Q: What does r2SCAN give for CoTa₂ (I4/mcm) (biaxially strained by -1% in the (110) plane)?
A: The E_strain is 3.134 meV atom⁻¹ and the half-trace of the in-plane stress tensor (compression negative) is -3.253 GPa.

Task: estimate the SevenNet-0 (machine-learned potential) result for CuSbAs₂ (I4̄2d) (biaxially strained by +3% in the (001) plane).
Answer: E_strain 1.853 meV atom⁻¹ and half-trace of the in-plane stress tensor (compression negative) 0.356 GPa